HSE06+SOC predicts that the interface of MgSe0.8125S0.1875 with InP0.75As0.25, coherently strained to (110)-oriented InP0.75As0.25 (remark: this method failed a lab check: barrier for electrons) has a CBO (InP0.75As0.25 − MgSe0.8125S0.1875) of -0.876 eV. HSE06+SOC gives the interface of Mg<sub>0.0625</sub>Cd<sub>0.125</sub>Zn<sub>0.8125</sub>O with zinc oxide, coherently strained to (10−10)-oriented ZnO a CBO (ZnO − Mg<sub>0.0625</sub>Cd<sub>0.125</sub>Zn<sub>0.8125</sub>O) of 0.192 eV, a theoretical energy gap of Mg<sub>0.0625</sub>Cd<sub>0.125</sub>Zn<sub>0.8125</sub>O of 2.249 eV and a theoretical energy gap of ZnO of 2.471 eV. a dielectric-dependent hybrid+SOC predicts that the interface of LaLu0.5Al0.5O3 with KNb0.25Ta0.75O3, coherently strained to (001)-oriented KNb0.25Ta0.75O3 (remark: this method failed a lab check: barrier for electrons) has a CBO (KNb0.25Ta0.75O3 − LaLu0.5Al0.5O3) of -3.198 eV. HSE06+SOC predicts that InAs0.8125Sb0.1875/InAs on GaSb(001) has a CBO (InAs − InAs<sub>0.8125</sub>Sb<sub>0.1875</sub>) of -0.059 eV, a VBO (InAs<sub>0.8125</sub>Sb<sub>0.1875</sub> − InAs) of 0.211 eV, a theoretical energy gap of InAs<sub>0.8125</sub>Sb<sub>0.1875</sub> of 0.111 eV and a theoretical energy gap of InAs of 0.263 eV. a dielectric-dependent hybrid+SOC gives β-Al0.5In0.5GaO3/β-Al1.25Ga0.75O3 on β-Ga2O3(010) a CBO (β-Al<sub>1.25</sub>Ga<sub>0.75</sub>O<sub>3</sub> − β-Al<sub>0.5</sub>In<sub>0.5</sub>GaO<sub>3</sub>) of 1.383 eV, a theoretical energy gap of β-Al<sub>0.5</sub>In<sub>0.5</sub>GaO<sub>3</sub> of 4.691 eV and a theoretical energy gap of β-Al<sub>1.25</sub>Ga<sub>0.75</sub>O<sub>3</sub> of 6.367 eV. HSE06+SOC predicts that the interface of Ga<sub>0.625</sub>Al<sub>0.375</sub>N with gallium nitride, coherently strained to (0001)-oriented AlN has a CBO (GaN − Ga0.625Al0.375N) of -0.449 eV, a theoretical energy gap of Ga0.625Al0.375N of 4.133 eV and a theoretical energy gap of GaN of 3.325 eV. a dielectric-dependent hybrid+SOC gives the interface of β-Ga1.75Al0.25O3 with β-Ga1.75In0.25O3, coherently strained to (010)-oriented β-Ga1.75Al0.25O3 a CBO (β-Ga1.75In0.25O3 − β-Ga1.75Al0.25O3) of -0.481 eV, a theoretical energy gap of β-Ga1.75Al0.25O3 of 5.310 eV and a theoretical energy gap of β-Ga1.75In0.25O3 of 4.877 eV. HSE06+SOC gives the interface of cadmium selenide with CdTe<sub>0.1875</sub>Se<sub>0.8125</sub>, coherently strained to (001)-oriented GaSb a CBO (CdTe0.1875Se0.8125 − CdSe) of 0.086 eV, a VBO (CdSe − CdTe0.1875Se0.8125) of -0.286 eV, a theoretical energy gap of CdSe of 1.388 eV and a theoretical energy gap of CdTe0.1875Se0.8125 of 1.189 eV.